Simulation summary

[PBEsol+SOC] LaTi2Ga2 [I4/mmm], in the LaSc2Ga2 lattice: density of states within about 0.2 eV of the Fermi level = 1.080 states/eV per atom, largest spin moment on one atom = 0.703 μB, largest orbital moment on one atom, in size = 0.019 μB
[vdW-DF-C09] PtNi2Al [I-4m2]: density of states within about 0.2 eV of the Fermi level = 1.245 states/eV per atom, mean Fermi velocity = 2.074 10⁵ m/s, spin polarisation near the Fermi level = -15.75 %, largest spin moment on one atom = 0.108 μB
[PBEsol] TiIn [Pmma] (remark: doubtful: the average over energy may be far from the value at the Fermi level itself, and can even change the other way): density of states within about 0.2 eV of the Fermi level = 1.084 states/eV per atom
[OFR2] CoTeI [Pmmn], uniaxially strained by +1.6% along [100]: density of states within about 0.2 eV of the Fermi level = 0.401 states/eV per atom
[r²SCAN] Ti2NiAl3 [R-3m], in the Ti2PdAl3 lattice (remark: doubtful: a missing or small moment may come from starting with too little spin, or none): density of states within about 0.2 eV of the Fermi level = 0.985 states/eV per atom
[r²SCAN] Zr4CN3 [Pm], in the Nb4CN3 lattice: density of states within about 0.2 eV of the Fermi level = 0.301 states/eV per atom
[HSE06] Ru5Rh [P-62m]: density of states within about 0.2 eV of the Fermi level = 0.652 states/eV per atom
[LDA (VWN)] Zr2NbMoC3 [R3m], in the Ta2NbMoC3 lattice: density of states within about 0.2 eV of the Fermi level = 0.438 states/eV per atom
[mBEEF] Ta3Nb4 [I4/mmm], under biaxial strain of -1.5% in the (110) plane: density of states within about 0.2 eV of the Fermi level = 1.471 states/eV per atom
[SG4] SrPdAg4 [P-6m2], under biaxial strain of -3% in the (10-10) plane: density of states within about 0.2 eV of the Fermi level = 0.280 states/eV per atom, energy relative to the unstrained cell = 18.98 meV/atom, mean in-plane stress, positive in tension = -4.978 GPa
[MS1] Hf2ZnGa5 [Cmmm]: density of states within about 0.2 eV of the Fermi level = 0.420 states/eV per atom
[LDA] CrFe2Pd2 [I4/mmm] (remark: doubtful: the result may owe much to the strain of another method's geometry): density of states within about 0.2 eV of the Fermi level = 1.171 states/eV per atom, spin polarisation near the Fermi level = -16.15 %, largest spin moment on one atom = 2.374 μB
[HISS+SOC] CdCu [P4/mmm]: density of states within about 0.2 eV of the Fermi level = 0.207 states/eV per atom, mean Fermi velocity = 16.89 10⁵ m/s
[r²SCAN] NbIrTiAl [F-43m], in the NbIrCuAl lattice: density of states within about 0.2 eV of the Fermi level = 0.393 states/eV per atom, mean Fermi velocity = 2.610 10⁵ m/s, spin polarisation near the Fermi level = 4.75 %, largest spin moment on one atom = 1.691 μB
[r²SCAN] Ni2GaSb [P-6m2]: density of states within about 0.2 eV of the Fermi level = 0.500 states/eV per atom, mean Fermi velocity = 6.712 10⁵ m/s, Drude plasma energy (mean over directions) = 6.784 eV, Drude plasma energy (in the basal plane) = 7.545 eV, Drude plasma energy (along c) = 4.920 eV, resistivity times mean free path, ρλ (mean over directions) = 8.568 10⁻¹⁶ Ω m²
[HSE06] ZrV4W [F-43m], pressurized to 6 GPa: density of states within about 0.2 eV of the Fermi level = 1.040 states/eV per atom
[r²SCAN] ZrNbCO [P4/mmm]: density of states within about 0.2 eV of the Fermi level = 0.378 states/eV per atom, mean Fermi velocity = 7.669 10⁵ m/s, Drude plasma energy (mean over directions) = 7.301 eV, Drude plasma energy (in the basal plane) = 8.215 eV, Drude plasma energy (along c) = 4.995 eV, resistivity times mean free path, ρλ (mean over directions) = 7.515 10⁻¹⁶ Ω m²
[PBEsol] LaZnGe [P4/nmm]: density of states within about 0.2 eV of the Fermi level = 0.990 states/eV per atom, Drude plasma energy (mean over directions) = 3.514 eV, Drude plasma energy (in the basal plane) = 4.075 eV, Drude plasma energy (along c) = 1.958 eV, resistivity times mean free path, ρλ (mean over directions) = 13.79 10⁻¹⁶ Ω m², resistivity times mean free path, ρλ (in the basal plane) = 11.03 10⁻¹⁶ Ω m²
[LDA] Ge3C [P6_3mc]: density of states within about 0.2 eV of the Fermi level = 0.186 states/eV per atom
[PBEsol] TiHfSi2 [Pmc21]: density of states within about 0.2 eV of the Fermi level = 0.273 states/eV per atom
[SCAN+rVV10] Ti5Ru3 [P4/mmm]: density of states within about 0.2 eV of the Fermi level = 0.702 states/eV per atom
[BEEF-vdW] Ta2V3Cu [R-3m]: density of states within about 0.2 eV of the Fermi level = 1.248 states/eV per atom
[LDA] nickel phosphorus triselenide (NiPSe3) [C2/m], under biaxial strain of +2.4% in the (001) plane (remark: not the ground state): density of states within about 0.2 eV of the Fermi level = 0.752 states/eV per atom, spin polarisation near the Fermi level = 1.62 %, largest spin moment on one atom = 0.636 μB
[HSEsol] NbNiPt [C2/c], (001) biaxial strain, ε_∥ = +4.5%, ε_⊥ = 0: density of states within about 0.2 eV of the Fermi level = 0.543 states/eV per atom, energy relative to the unstrained cell = 95.22 meV/atom, mean in-plane stress, positive in tension = 21.37 GPa
[OFR2] Ru2Ti2CN [Pm]: density of states within about 0.2 eV of the Fermi level = 0.660 states/eV per atom
[PBEsol] ErFe2Si2 [I4/mmm], under biaxial strain of -2% in the (001) plane (remark: doubtful): density of states within about 0.2 eV of the Fermi level = 2.084 states/eV per atom, energy relative to the unstrained cell = -13.48 meV/atom
[PBEsol] NbW3CN3 [P-6m2]: density of states within about 0.2 eV of the Fermi level = 0.345 states/eV per atom, shear modulus (Hill average) = 241.4 GPa, Young's modulus (Hill average) = 601.0 GPa, elastic constant C11 = 718.4 GPa, elastic constant C12 = 197.5 GPa, elastic constant C13 = 211.0 GPa
[HSE06] WNi3Cu2 [P4/mmm], in the WNi3Zn2 lattice: density of states within about 0.2 eV of the Fermi level = 0.486 states/eV per atom
[PBEsol+D3(BJ)] SrHg2Si2 [I4/mmm]: density of states within about 0.2 eV of the Fermi level = 0.358 states/eV per atom
[HSEsol+SOC] LaHfNi2Ge2 [P-3m1], in the LaTiNi2Ge2 lattice: density of states within about 0.2 eV of the Fermi level = 0.335 states/eV per atom
[r²SCAN] SnIn2Se4 [R-3m]: density of states within about 0.2 eV of the Fermi level = 0.069 states/eV per atom
[HSE06] MgGa2 [Fd-3m]: density of states within about 0.2 eV of the Fermi level = 0.331 states/eV per atom